| Formula | Space group | Case | Functional | Remark | Formation energy with the Fermi level at midgap [eV] | Preferred defect charge q with the electron chemical potential at mid-gap [e] |
|---|---|---|---|---|---|---|
| wurtzite cadmium sulphide | P6₃mc, #186 | K atom occupying a Cd lattice site (K_Cd), with the pure elements as reservoirs | r²SCAN+rVV10 with HSE06 band edges | not converged with the cell's size; not checked against measurements | 0.71 | -1 |
| InAl₃P₄ | P4̄3m, #215 | Ti atom occupying an In lattice site (Ti_In), an ordered alloy, with the pure elements as reservoirs | r²SCAN with HSE06 band edges | not checked against measurements | 0.07 | 1 |
| MgZnO₂ | Pmc2₁, #26 | C atom occupying an O lattice site (C_O), an ordered alloy, on the 2a site with 2 Mg + 2 Zn neighbours at a mean 1.98 Å, with the pure elements as reservoirs | rev-vdW-DF2 with HSE06 band edges | not checked against measurements | 7.98 | 2 |
| Ge₄SeS₃ | P1̄, #2 | interstitial F atom (Fᵢ), an ordered alloy, with the pure elements as reservoirs | r²SCAN+rVV10 with HSE06 band edges | a lower state may be missing; not checked against measurements | -2.38 | 1 |
| Ga₇AlAs₈ | F4̄3m, #216 | Rh atom occupying an Al lattice site (Rh_Al), an ordered alloy, with the pure elements as reservoirs | r²SCAN with HSE06 band edges | a lower state may be missing; not checked against measurements | 2.35 | 0.00 |
| luzonite Ga₃AlAs₄ | - | Ta atom occupying an Al lattice site (Ta_Al), an ordered alloy, with the pure elements as reservoirs | rev-vdW-DF2 with HSE06 band edges | not checked against measurements | 3.00 | 0.00 |
| tetragonal perovskite PTO | - | Pt atom occupying a Ti lattice site (Pt_Ti), with the pure elements as reservoirs | r²SCAN with HSE06 band edges | not checked against measurements | 9.18 | 0.00 |
| Si2CN4 | Aea2 | Pd on Si's site, with the pure elements as reservoirs | r²SCAN with HSE06 band edges | not converged with the cell's size; not checked against measurements | 7.12 | -1 |